First-principles data

Within HSE06 hybrid DFT, Au substituting for Ag (site 3 of 7) in Ag7Al3 (Pm) (1 in 28) (remark: doubtful) is found to have a density of states within about 0.4 eV of the Fermi level of 0.214 states/eV per atom.

A neutral Co monovacancy in orthorhombic TiCo₂B₄ (Immm) (35-atom cell) was studied in MS-B86bl, where its density of states within about 0.4 eV of the Fermi level equals 0.402 states/eV per atom.